DFT results

Rb2MgSiTe4 (I-42m); MACE-MPA-0 (machine-learned potential); energy of formation -0.7 eV/atom
tetragonal Ir1 Mg1 Zn2 (P4/mmm); r²SCAN; volume 14 Å³/atom